With r2SCAN meta-GGA, we obtain for Ga2CuIrLa (space group P4/nmm) an abs(C_Q) for Ir of 434 MHz and a maximum iridium nuclear quadrupole resonance (NQR) frequency of 217 MHz.
With r2SCAN shifted to the HSE06 gap, we obtain for Ca6N3Se (space group P21/m) a n (λ = 589 nm, E at 25° to a) of 2.16, a n (λ = 589 nm, E at 38° to c) of 2.60 and a real part of the refractive index for E ∥ b at 589 nm of 2.65.
With r2SCAN+rVV10, we obtain for IrNa3Br6 (space group P21/c) an iridium electric field gradient (V_zz) of 1.30 ×10²¹ V/m², an Ir quadrupolar asymmetry parameter η_Q of 0.77, an abs(C_Q) for Ir of 25.7 MHz and a maximum iridium nuclear quadrupole resonance (NQR) frequency of 14.0 MHz.
Calculations on V5CAs3 (space group P63/mcm) with r2SCAN+SOC yield a magnetocrystalline anisotropy constant of -0.047 MJ/m³ and a magnetic anisotropy energy (MAE) of -0.017 meV per magnetic atom.
With r2SCAN+U, we obtain for Ta2EuO6 (space group P4/mmm) a Néel temperature of 2.2 K, a MFA critical temperature T_c of 3.4 K and a Weiss temperature θ_W of 1.8 K.
With HSE06+SOC, we obtain for Ca3BN3 (space group P4/mmm) an intrinsic a-axis thermopower at 600 K of -5 uV/K and an intrinsic Seebeck coefficient along the c axis at 600 K of -1202 uV/K.
Calculations on Pd12VZr3 (space group P4/mmm) with r2SCAN+SOC yield a magnetocrystalline anisotropy constant of 0.053 MJ/m³ and a magnetic anisotropy energy (MAE) of 0.083 meV per magnetic atom.
With r2SCAN+U, we obtain for SnMnO4 (space group Cmmm) a root mean square displacement (RMSD) of Mn along the crystallographic a axis at 298 K of 0.050 angstrom, a √⟨u_b²⟩ of Mn at 298 K of 0.054 angstrom, an rms displacement of Mn along c at 298 K of 0.051 angstrom, a root mean square displacement (RMSD) of Sn along the crystallographic a axis at 298 K of 0.058 angstrom, a √⟨u_b²⟩ of Sn at 298 K of 0.056 angstrom and an rms displacement of Sn along c at 298 K of 0.045 angstrom.
Calculations on monolayer HfSe2 in contact with 1T-TaSe2 with r2SCAN+rVV10 yield a VL shift on addition of the two-dimensional layer of 0.030 eV.
With r2SCAN+SOC, we obtain for VNi3Pd2 (space group Cmmm) a magnetocrystalline anisotropy constant of 0.011 MJ/m³ and a magnetic anisotropy energy (MAE) of 0.0049 meV per magnetic atom.
With r2SCAN+rVV10, we obtain for I-42m Cu2CdGeTe4(110) on I4mm Pb2ZrTiO6(100) [perovskite (110)] a separation work of 0.46 J/m^2 and an interfacial dipole shift of 1.80 eV.
With r2SCAN meta-GGA, we obtain for Ag2PtBa3 (space group P2/m) a platinum electric field gradient (V_zz) of -7.75 ×10²¹ V/m² and a Pt quadrupolar asymmetry parameter η_Q of 0.84.
With r2SCAN meta-GGA, we obtain for Ti2CrCu (space group P4/mmm) a relative change in magnetic moment per unit volumetric strain, (dM/M)/(dV/V) of 4.41.
With r2SCAN+rVV10, we obtain for ordered Cs3AuI1.5Br0.5 (space group C2/m) a gold electric field gradient (V_zz) of -1.26 ×10²¹ V/m², an Au quadrupolar asymmetry parameter η_Q of 0.00, an abs(C_Q) for Au of 16.6 MHz and a maximum gold nuclear quadrupole resonance (NQR) frequency of 8.32 MHz.
Calculations on BaSrZn2 (space group Pmc21) with r2SCAN meta-GGA yield a resistivity–mean free path product along the worst axis of 174 ×10⁻¹⁶ Ω m².
With r2SCAN meta-GGA, we obtain for Y4N2S (space group C2/m) a formation energy relative to the convex hull of 117 meV/atom, a cohesion energy of 5.80 eV/atom, a DOS at the Fermi level of 0.40 per eV per atom, a γ_band of 6.58 mJ/(mol K²) and a volumetric mass density of 5.07 g/cc.